Simulation summary

DFT (r2SCAN) gives Ca6Si5N2 [Pmmn] a ρ × λ (worst axis) of 949 ×10⁻¹⁶ Ω m².
DFT (r2SCAN) gives Cu3TeS2 [C2/m] a ρ × λ (worst axis) of 35.1 ×10⁻¹⁶ Ω m².
DFT (r2SCAN) predicts that Zn4Ca3 [Cmcm] has a ρ × λ (worst axis) of 45.4 ×10⁻¹⁶ Ω m².
DFT (r2SCAN) gives RuMn3Ca4Si4 [P-4m2] a ρ × λ (worst axis) of 831 ×10⁻¹⁶ Ω m² and a charge-current spin polarization Pj of -22 %.
DFT (r2SCAN) predicts that MgZn2-type Mg2Eu has a ρ × λ (worst axis) of 38.4 ×10⁻¹⁶ Ω m².
DFT (r2SCAN) predicts that Pd2Hf2Sc [P4/mbm] has a ρ × λ (worst axis) of 22.6 ×10⁻¹⁶ Ω m².
r²SCAN+rVV10 gives Nd5Sb3 [P63/mcm] a ρ × λ (worst axis) of 35.3 ×10⁻¹⁶ Ω m².
DFT (r2SCAN) gives Pd14CrMg [P4/mmm] a ρ × λ (worst axis) of 9.63 ×10⁻¹⁶ Ω m² and a charge-current spin polarization Pj of 4 %.
DFT (r2SCAN) gives SrNiGe [C2/m] a ρ × λ (worst axis) of 41.0 ×10⁻¹⁶ Ω m².
DFT (r2SCAN) predicts that ZnCoCaP [P4/nmm] has a ρ × λ (worst axis) of 44.1 ×10⁻¹⁶ Ω m² and a charge-current spin polarization Pj of 11 %.
DFT (r2SCAN) predicts that Cu9Mg2Sm [P63/mmc] has a ρ × λ (worst axis) of 21.6 ×10⁻¹⁶ Ω m².
DFT (r2SCAN) gives RhHf3O [Cmcm] a ρ × λ (worst axis) of 29.1 ×10⁻¹⁶ Ω m².
r²SCAN+rVV10 gives Ba2RhCuN [P4/mmm] a ρ × λ (worst axis) of 28.9 ×10⁻¹⁶ Ω m².
DFT (r2SCAN) predicts that Ni4CaSrSi2 [P-6m2] has a ρ × λ (worst axis) of 73.2 ×10⁻¹⁶ Ω m².
DFT (r2SCAN) predicts that Ta4W [I4/m] has a ρ × λ (worst axis) of 7.81 ×10⁻¹⁶ Ω m².
DFT (r2SCAN) gives Ga2Ni2ScLa [P-3m1] a ρ × λ (worst axis) of 16.9 ×10⁻¹⁶ Ω m².
DFT (r2SCAN) predicts that Pd2AgAs [P4/mmm] has a ρ × λ (worst axis) of 14.4 ×10⁻¹⁶ Ω m².
DFT (r2SCAN) predicts that HfZrAu [I4mm] has a ρ × λ (worst axis) of 27.2 ×10⁻¹⁶ Ω m².
DFT (r2SCAN) predicts that ZnPtTi2 [I4/mmm] has a ρ × λ (worst axis) of 9.91 ×10⁻¹⁶ Ω m².
DFT (r2SCAN) predicts that PtNi2 [Pnma] has a ρ × λ (worst axis) of 9.49 ×10⁻¹⁶ Ω m² and a charge-current spin polarization Pj of 39 %.
DFT (r2SCAN) gives ZrRh2In2 [P-3m1] a ρ × λ (worst axis) of 15.0 ×10⁻¹⁶ Ω m².
DFT (r2SCAN) predicts that AuFeNb2 [P4/mmm] has a ρ × λ (worst axis) of 14.0 ×10⁻¹⁶ Ω m².
DFT (r2SCAN) predicts that In3Y2La3 [Immm] has a ρ × λ (worst axis) of 45.3 ×10⁻¹⁶ Ω m².
DFT (r2SCAN) predicts that Ca3Sr5Ba4 [P-1] has a ρ × λ (worst axis) of 193 ×10⁻¹⁶ Ω m² and a charge-current spin polarization Pj of 47 %.